Simulation summary

crystal & symmetry & system & method & remark & result \\
\hline
Fe3 Pd4 Pt1 & I4/mmm, No. 139 & keeping the Fe$_{3}$Co$_{4}$Pt lattice & DFT-PBEsol & - & average DOS within approximately ±0.2 eV of the Fermi level 1.139 states/eV per atom; spin polarization near the Fermi level -40.82 %; highest spin moment of any atom 2.826 μB \\
Ga4 Ta3 Zr3 & Amm2, No. 38 & - & DFT-PBE & - & average DOS within approximately ±0.2 eV of the Fermi level 0.732 states/eV per atom \\
hcp Ta & - & - & DFT (LDA) & - & average DOS within approximately ±0.2 eV of the Fermi level 1.252 states/eV per atom \\
orthorhombic RuB$_{2}$ & - & +0.8% isotropic strain within the (001) plane & r²SCAN+rVV10 & - & average DOS within approximately ±0.2 eV of the Fermi level 0.194 states/eV per atom; E$_{strained}$ − E$_{unstrained}$ 2.159 meV/atom; half-trace of the in-plane stress tensor (compression negative) 5.005 GPa \\
NiRh2 & Immm & - & DFT-PBEsol & - & average DOS within approximately ±0.2 eV of the Fermi level 1.680 states/eV per atom; mean carrier speed at the Fermi energy 2.755 10⁵ m/s \\
Al2 N1 P2 Sb1 & I$\bar{4}$m2, No. 119 & - & DFT-PBE & doubtful & average DOS within approximately ±0.2 eV of the Fermi level 0.233 states/eV per atom \\
Ni1 P1 S4 & - & nanosheet & DFT (LDA) & - & average DOS within approximately ±0.2 eV of the Fermi level 0.534 states/eV per atom \\
B2 TiRu & Pm$\bar{3}$m, No. 221 & - & DFT (r2SCAN) & - & average DOS within approximately ±0.2 eV of the Fermi level 0.233 states/eV per atom; mean carrier speed at the Fermi energy 6.961 10⁵ m/s \\
CaF2-type CoSi$_{2}$ & - & -1% isotropic strain within the (001) plane & DFT (LDA) & - & average DOS within approximately ±0.2 eV of the Fermi level 0.342 states/eV per atom; mean carrier speed at the Fermi energy 7.479 10⁵ m/s \\
N5 V4 Zr1 & Immm, No. 71 & uniaxial strain ∥ [100]: +1.2% & DFT-PBEsol & - & average DOS within approximately ±0.2 eV of the Fermi level 0.711 states/eV per atom; uniaxial stress σ (positive in tension) 4.633 GPa \\
K2Br3 & R-3c & at 2 GPa & DFT-PBE & doubtful & average DOS within approximately ±0.2 eV of the Fermi level 0.820 states/eV per atom \\
Al8 Ca1 Y1 & Cmmm, No. 65 & +2.4% [010] uniaxial strain, lateral dimensions fixed & DFT (r2SCAN) & - & average DOS within approximately ±0.2 eV of the Fermi level 0.504 states/eV per atom \\
kappa-Fe3AlC & Pm-3m & - & AM05 & - & average DOS within approximately ±0.2 eV of the Fermi level 1.150 states/eV per atom; spin polarization near the Fermi level -42.24 %; highest spin moment of any atom 0.517 μB \\
C1 Si3 & R3m, No. 160 & - & GFN1-xTB (tight binding) & - & average DOS within approximately ±0.2 eV of the Fermi level 0.104 states/eV per atom \\
As2 Ga2 Mg1 & Cmmm, No. 65 & - & r²SCAN+rVV10 & doubtful: the k-mesh, or the interpolation on it, may be too coarse & average DOS within approximately ±0.2 eV of the Fermi level 0.368 states/eV per atom \\
Al3 Co3 Nb1 Ti1 & R$\bar{3}$m, No. 166 & - & DFT (r2SCAN) & - & average DOS within approximately ±0.2 eV of the Fermi level 0.486 states/eV per atom \\